* TiBaP2S8 (P-3, #147): DFT-PBEsol Debye temperature from elastic constants 334.0 K
* Ga3In2Sb2As3 (Imm2, #44): DFT-PBEsol Debye temperature from elastic constants 252.7 K
* AuPdPtHf (I-4m2, #119): DFT-PBEsol Debye temperature from elastic constants 295.7 K
* GaPd2La (R-3m, #166): DFT-PBEsol Debye temperature from elastic constants 234.2 K
* CsKS (P42/mmc): DFT-PBEsol Debye temperature from elastic constants 135.1 K
* Lu4S4TeSe (C2/m, #12): DFT-PBEsol Debye temperature from elastic constants 237.2 K
* HfSrP2O8 (C2/m, #12): DFT-PBEsol Debye temperature from elastic constants 415.2 K
* CuSrP (P-6m2, #187): DFT-r2SCAN Debye temperature from elastic constants 383.5 K
* AlTlZnS3Te (P1, #1): PET-OMat-S (machine-learned potential) Debye temperature from elastic constants 223.8 K
* Be3MgS2Te2 (R3m, #160): DFT-PBEsol Debye temperature from elastic constants 324.3 K
* SnCoAg2 (P6_3/mmc, #194): DFT-PBEsol Debye temperature from elastic constants 259.8 K
* Ni2RuW (I-4m2, #119): DFT-PBEsol Debye temperature from elastic constants 427.2 K